DFT results

clean Rh(111), surface Rh atom (bonded to 9 Rh, and to O of the adsorbate; 0.1 Å above the adsorbate-free surface's top heavy atom; one of 2 alike) beside intact adsorbed HCHO, coverage = 1.01/nm2 / r²SCAN on r²SCAN+rVV10 geometries / Bader charge on Rh in the ground state: 0.14 e / final-state partial charge on Rh from Bader analysis, including the charge of the core hole: 0.01 e
bare amorphous InGaZnO4 surface, etch step (*Cl)2(*OH)3InCl → the surface without it + InCl3(g) (InCl3 leaving; once the site has reacted with 3 HCl), surface area of 1.16 nm² per cell / r²SCAN+rVV10 (remark: not checked against measurements; one patch of a glass that a learned potential made) / reaction energy including product desorption: 2.40 eV
the reaction BBB* → B2* + B* on Ru/Si-terminated CsCl-type RuSi(110) / rev-vdW-DF2 (remark: the saddle has no imaginary mode on a rigid slab; the surface itself rearranges) / d(B–B) at the saddle point for the bond being cleaved: 2.36 Å / q_ads(TS), net Bader charge: -1.54 e / zero-point energy correction to the forward activation energy: -0.05 eV
the gas-phase dissociation HfEt(NMe2)2 → Hf(NMe2)2 + C2H5 / PBE0-D3(BJ)//ωB97X-D3(BJ) (remark: not checked against measurements) / dissociation energy at 0 K: 2.79 eV